Calculated properties

We ran DFT (PBE) on RuCoNi2Si8 [#8] (+5.4% shear strain between [100] and [010]) and found that its mean nearest-neighbour (NN) spacing is 2.333 Å, its shortest center-to-vertex distance in the Si coordination polyhedron is 2.307 Å and its longest Si–neighbour distance in the first coordination sphere is 2.968 Å.

When ordered Mg0.25Cd0.5Hg0.25Te [#6] (-2.25% uniaxial strain along [010], other dimensions held) is calculated with DFT (PBEsol), the mean nearest-neighbour (NN) spacing is 2.778 Å, the shortest center-to-vertex distance in the Hg coordination polyhedron is 2.798 Å and the longest Hg–neighbour distance in the first coordination sphere is 2.809 Å.

When ZrW [#65] (on the lattice of ZrTa) is calculated with DFT (PBEsol), the mean nearest-neighbour (NN) spacing is 2.902 Å and the mean bond length between the W site and its 14 nearest neighbours is 3.129 Å.

When nitinol (TiNi) [#221] (on the lattice of TiPt) is calculated with DFT (PBE), the mean nearest-neighbour (NN) spacing is 2.752 Å and the mean bond length between the Ni site and its 8 nearest neighbours is 2.752 Å.

We ran DFT (PBE) on TiSi3O8 [#12] (on the lattice of TiGe3O8) and found that its mean nearest-neighbour (NN) spacing is 1.871 Å and its mean bond length between the Si site and its 6 nearest neighbours is 1.900 Å.

We ran DFT (PBEsol) on an atomically thin sheet of bismuth selenide (Bi2Se3) (+1.6% biaxial strain in its plane) and found that its mean nearest-neighbour (NN) spacing is 2.774 Å, its thickness d from the bottommost to the topmost atom is 6.054 Å, its shortest center-to-vertex distance in the Bi coordination polyhedron is 2.705 Å and its longest Bi–neighbour distance in the first coordination sphere is 3.167 Å.

We ran DFT (r2SCAN) on M'-LuTaO4 [P2/c] (+1.5% uniaxial strain along [010], other dimensions held) and found that its mean nearest-neighbour (NN) spacing is 1.974 Å, its shortest center-to-vertex distance in the Ta coordination polyhedron is 1.877 Å and its longest Ta–neighbour distance in the first coordination sphere is 2.189 Å.

We ran DFT (PBE) on 2H-copper gallium oxide (+2% biaxial strain in the (0001) plane, other dimensions held) and found that its mean nearest-neighbour (NN) spacing is 1.923 Å, its shortest center-to-vertex distance in the Ga coordination polyhedron is 2.046 Å and its longest Ga–neighbour distance in the first coordination sphere is 2.046 Å.

We ran DFT (PBEsol) on hexagonal gallium phosphide (+1.5% uniaxial strain along [1-100], other dimensions held) and found that its mean nearest-neighbour (NN) spacing is 2.361 Å, its shortest center-to-vertex distance in the Ga coordination polyhedron is 2.361 Å and its longest Ga–neighbour distance in the first coordination sphere is 2.370 Å.

We ran DFT (PBEsol) on YGaAl2N4 [P-42m] (on the lattice of ScGaAl2N4) and found that its mean nearest-neighbour (NN) spacing is 1.928 Å and its mean bond length between the Y site and its 4 nearest neighbours is 2.134 Å.

We ran DFT (PBEsol) on magnesium germanium nitride (MgGeN2) [#160] (+1.5% biaxial strain in the (0001) plane, other dimensions held) and found that its mean nearest-neighbour (NN) spacing is 1.890 Å, its shortest center-to-vertex distance in the Mg coordination polyhedron is 2.012 Å and its longest Mg–neighbour distance in the first coordination sphere is 2.157 Å.

We ran DFT (r2SCAN) on α-quartz-type aluminum phosphate (remark: doubtful) and found that its mean nearest-neighbour (NN) spacing is 1.560 Å.